Computed values

ordered Ga0.5Al1.5NSb (#156)
functional: r2SCAN+SOC
formation energy per atom: -0.3 eV/atom

ordered Ba0.5Sr0.5O4 (#5)
functional: vdW-DF2
formation energy per atom: -1.5 eV/atom

ordered In0.5Al0.5P0.375As0.625 (#8)
functional: PBEsol
formation energy per atom: -0.3 eV/atom

CaPt3Ga4 (#123)
functional: HSE06
formation energy per atom: -0.8 eV/atom

HfTi2WN4 (Pmm2)
functional: r2SCAN+rVV10
remark: doubtful: it includes the strain energy of another functional's geometry
formation energy per atom: -1.6 eV/atom

K2PbSnSb2 (#156)
functional: LAK
formation energy per atom: -0.4 eV/atom

GeHfN2O (#8)
functional: PBEsol
formation energy per atom: -1.2 eV/atom

HfRh2Ni (#123)
functional: GAM
formation energy per atom: -0.6 eV/atom

ScNiF6 (#148)
functional: HSE06
formation energy per atom: -3.1 eV/atom

ordered Cd0.4Hg0.6S0.2Se0.8 (#160)
functional: r2SCAN+rVV10
remark: doubtful: it includes the strain energy of another functional's geometry
formation energy per atom: -0.4 eV/atom

TaRuIrAl (Pmmm)
functional: PBEsol
formation energy per atom: -0.6 eV/atom

Pb4HgSe3Te2 (R3m)
functional: PBEsol
formation energy per atom: -0.4 eV/atom

ordered Zr0.5Ti0.5MoN2 (#47)
functional: SevenNet-l3i5 (machine-learned potential)
formation energy per atom: -0.9 eV/atom

ScInO3 (#33)
functional: HSE06
remark: doubtful: it includes the strain energy of another functional's geometry
formation energy per atom: -2.6 eV/atom

ordered In0.75Al0.25P0.75As0.25 (#8)
functional: PET-OMat-S (machine-learned potential)
formation energy per atom: -0.3 eV/atom

Pb2MnTeO6 (#225)
functional: r2SCAN
remark: not the ground state
formation energy per atom: -1.4 eV/atom

Li3Zr3PdPt2Ga3 (#44)
functional: PBEsol
formation energy per atom: -0.8 eV/atom

Rh2Ir (#71)
functional: LDA
remark: doubtful: it includes the strain energy of another functional's geometry
formation energy per atom: 0.0 eV/atom

NbW (Pmm2)
functional: rev-vdW-DF2
remark: doubtful: it includes the strain energy of another functional's geometry
formation energy per atom: 0.1 eV/atom

Cu4Ni (C2/m)
functional: PBEsol
remark: doubtful: it relaxed to a cell whose proportions differ from the given one's by over 8%
formation energy per atom: 0.0 eV/atom

Sr6AuN (C2/m)
functional: optB86b-vdW
remark: doubtful: it includes the strain energy of another functional's geometry
formation energy per atom: -0.4 eV/atom

Cu2NiSiSe2Te2 (#5)
functional: PBEsol
formation energy per atom: -0.1 eV/atom

ZrTiCuIn (#99)
functional: mBEEF
remark: doubtful: it includes the strain energy of another functional's geometry
formation energy per atom: -0.2 eV/atom

SrRhZnAl2 (#107)
functional: r2SCAN
formation energy per atom: -0.5 eV/atom